{"compound": "Si12O23", "space_group": "P1, no. 1", "method": "r²SCAN", "remark": "or more", "effective electron mass m_n* in the direction of largest mass [mₑ]": 50, "largest principal effective mass of holes [mₑ]": 50}
{"compound": "Sr3Sc2O5I2", "space_group": "I4/mmm, no. 139", "method": "r2SCAN+rVV10", "remark": "or more", "effective electron mass m_n* in the direction of largest mass [mₑ]": 50, "largest principal effective mass of holes [mₑ]": 50}
{"compound": "CsSn2IBr4", "space_group": "I4/mcm", "method": "r2SCAN+rVV10", "remark": "or more", "effective electron mass m_n* in the direction of largest mass [mₑ]": 50}
{"compound": "Dion–Jacobson layered perovskite rubidium calcium tantalate", "method": "r²SCAN", "remark": "or more", "effective electron mass m_n* in the direction of largest mass [mₑ]": 50, "largest principal effective mass of holes [mₑ]": 50}
{"compound": "NaCrTe2", "space_group": "P-3m1, no. 164", "method": "r2SCAN+rVV10", "remark": "or more", "effective electron mass m_n* in the direction of largest mass [mₑ]": 50, "largest principal effective mass of holes [mₑ]": 50}
{"compound": "TaNbO4Br2", "space_group": "P21/m", "method": "r2SCAN+rVV10", "remark": "or more", "effective electron mass m_n* in the direction of largest mass [mₑ]": 50}
{"compound": "Mo2BTeSe4", "space_group": "P3m1, no. 156", "method": "r2SCAN+D4", "remark": "or more", "effective electron mass m_n* in the direction of largest mass [mₑ]": 50, "largest principal effective mass of holes [mₑ]": 50}
{"compound": "AgNO3·H2O", "space_group": "P1, no. 1", "method": "r2SCAN+D4", "remark": "or more", "effective electron mass m_n* in the direction of largest mass [mₑ]": 50, "largest principal effective mass of holes [mₑ]": 50}
{"compound": "ZrNCl", "space_group": "R-3m", "method": "r2SCAN+D4", "remark": "or more", "effective electron mass m_n* in the direction of largest mass [mₑ]": 50}
{"compound": "SnI2·2H2O", "space_group": "I-4m2, no. 119", "method": "r²SCAN", "remark": "or more", "effective electron mass m_n* in the direction of largest mass [mₑ]": 50, "largest principal effective mass of holes [mₑ]": 50}
{"compound": "Zr2N2ICl", "space_group": "R-3m, no. 166", "method": "r2SCAN+rVV10", "remark": "or more", "effective electron mass m_n* in the direction of largest mass [mₑ]": 50, "largest principal effective mass of holes [mₑ]": 50}
{"compound": "SrCdSbBr", "space_group": "P-3m1, no. 164", "method": "a calculation of effective masses (r2SCAN on HSE06+D3's structure, without spin-orbit coupling)", "remark": "or more", "effective electron mass m_n* in the direction of largest mass [mₑ]": 50}
{"compound": "tetragonal PbTiO3", "space_group": "P4mm", "method": "r2SCAN+rVV10", "remark": "or more", "effective electron mass m_n* in the direction of largest mass [mₑ]": 50}
{"compound": "alpha-hafnium nitride bromide", "method": "r2SCAN+D4", "remark": "or more", "effective electron mass m_n* in the direction of largest mass [mₑ]": 50, "largest principal effective mass of holes [mₑ]": 50}